First-principles data

Q: What does DFT-PBEsol give for Ca2 I1 Sb1 (R-3m)?
A: The conduction-band effective mass is 0.37 m0.

Q: What does mTASK give for Cd6SSe4Te (P3m1)?
A: The conduction-band effective mass is 0.16 m0.

Task: estimate the DFT-r2SCAN result for Ca1 In2 Te4 (Cccm).
Answer: conduction-band effective mass 0.31 m0

Task: estimate the optB88-vdW result for ordered FrCl<sub>0.25</sub>Br<sub>0.75</sub> (Pm-3m).
Answer: conduction-band effective mass 0.33 m0

Task: estimate the rVV10+U result for Mn1 O8 Sn2 Ti1 (Immm) (remark: doubtful: the gap is so narrow that the bands may be inverted).
Answer: conduction-band effective mass 0.36 m0

Q: What does DFT (LDA) give for O6 Sc1 Sn2 Ta1 (Amm2)?
A: The conduction-band effective mass is 0.36 m0.

Task: estimate the WC result for H6 Li1 Ru1 Tl1 (P312).
Answer: conduction-band effective mass 0.65 m0

Task: estimate the EV93 result for Na7LiTe4 (P-43m).
Answer: conduction-band effective mass 0.26 m0